crystal & system & functional & avg. Co-O bond length, deposit–substrate [Å] & avg. Si-O bond length, deposit–substrate [Å] \\
\hline
Si-terminated fluorite CoSi2(111) with 4.1 O atoms per nm², deposited at random and annealed & mean of 2 samples, cut with its top layer 0.77 Å above the next (Co) layer, 147 Å² surface cell & DFT-r2SCAN & 2.06 & 1.68 \\